Computed values

cubic Sr₃GeO₅ (space group P4̄3m, cubic) was studied in DD-PBE0, where its calculated VBM–CBM gap equals 5.1 eV.